First-principles data

Compound, Symmetry, Theory, Result
Fe3Cu5, P21/m, r2SCAN, total magnetic moment per atom 1.00 μB/atom
SnC (tin carbide), "P-3m1, trigonal", r2SCAN+rVV10, theoretical density 4.70 g/cm3; energy relative to the most stable decomposition products 278 meV per atom; atomisation energy per atom 5.31 eV/atom; electronic density of states at the Fermi level N(EF) 0.45 per eV per atom